According to HSE06 at r²SCAN's lattice, the Sn_Si–N_O complex in α-quartz SiO2 (charge 0, C1 symmetry, local vibrational mode: the only one, mainly a stretch of Si-N, in a phonon gap) (remark: its lab check passed, but had no case like this) has a harmonic frequency ω of 961 1/cm.
According to r²SCAN, the Si_Hf–Al_Hf complex in ferroelectric orthorhombic HfO2 (charge -3, C1 symmetry, local vibrational mode: the highest of 2, mainly a stretch of O-Si) (remark: its lab check passed, but had no case like this) has a harmonic frequency ω of 853 1/cm, a harmonic frequency with the defect's ²⁸Si replaced by ³⁰Si of 848 1/cm and a harmonic LVM frequency with one ¹⁶O located 1.68 Å from the defect Si replaced by ¹⁸O of 827 1/cm.
According to r²SCAN+rVV10, the band of the C-C stretch of CH3 bonded to C (mixed with the rock of CH3 bonded to N; rock of CH3 bonded to C; one mode per cell) at the reacting site after the step Si-H* + Hf(NEtMe)4 → Si-NEtMe* + HfH(NEtMe)3 on H-terminated Si(100)-(2×1) (one H per dimer atom) (cell area 1.2 nm²) (remark: the product may have lower forms) has a harmonic frequency ω of 918 1/cm and a harmonic vibrational frequency upon H-to-D isotopic substitution of 764 1/cm.
According to rev-vdW-DF2, the band of the symmetric C-H stretch of CH3 bonded to C (2 modes per cell) at the reacting site after the step O-H* + Hf(MeCp)2Me(OMe) → O-Hf(MeCp)2(OMe)* + CH4 on hydroxylated α-Al2O3(0001) with a bridging OH density of 15.3 nm⁻² (cell area 1.4 nm²) (remark: such values missed their lab check in r2SCAN+rVV10; the product may have lower forms) has an intensity-weighted ⟨ν̃_harm⟩ of 2918 1/cm.
At the rev-vdW-DF2 level, the band of the scissor of AsH2 bonded to Ge (one mode per cell) at the reacting site after the step AsH3(g) + H* → AsH2* + H2(g) (at a surface Ge atom) on hydrogen-covered germanium (111) (cell area 1.2 nm²) (remark: the product may have lower forms) shows a harmonic frequency ω of 942 1/cm.
According to PBEsol, the band of the up-and-down vibration of H bonded to three Co (mixed with the in-plane vibration of H bonded to three Co; 16 modes per cell) on Co(0001), with a full layer of H in fcc hollows (cell area 0.8 nm²) (remark: such values missed their lab check in r2SCAN+rVV10) has an intensity-weighted ⟨ν̃_harm⟩ of 1220 1/cm.
At the r²SCAN+rVV10 level, the band of the antisymmetric Mo-F stretch of F bonded to Mo (mixed with the motion of the slab's own bonds; the higher in wavenumber of 2 such; 2 modes per cell) at the reacting site after the step N-MoF5* + NH3 → N-MoF4(NH2)* + HF (earlier: MoF6 binds at N-H and loses F as HF; one surface proton had also moved) on β-Si3N4(0001) with 6.0 NH2 and 6.0 NH per nm² (1.5 nm² cell) (remark: such values missed their lab check in r2SCAN+rVV10; the product may have lower forms; less sure, as it couples to atoms that were held) shows an intensity-weighted ⟨ν̃_harm⟩ of 549 1/cm.
According to r²SCAN, Al_Zn in ZnGaInO4 in P2/m (Ga and Zn ordered in rows, charge +1, Cs symmetry, local vibrational mode: the 2nd highest of 2) (remark: its lab check passed, but had no case like this; may lie within the host's longitudinal optical band) has a harmonic frequency ω of 723 1/cm.
At the RPBE at r²SCAN's lattice level, the H_i–S_C complex in 4H-SiC (4H polytype, charge +1, Cs symmetry, local vibrational mode: the highest of 3, mainly a stretch of Si-H) shows a harmonic frequency ω of 2097 1/cm.
At the HSE06 at r²SCAN's lattice level, the H_i–V_O complex in ordered Hf0.5Zr0.5O2 in Pc (polar orthorhombic phase, Hf and Zr in alternate (001) planes, charge -3, at a 3-fold site of O, C1 symmetry, local vibrational mode: the 2nd highest of 3) shows a harmonic mode frequency ω (96-site supercell, Brillouin zone sampled at one point) of 1161 1/cm.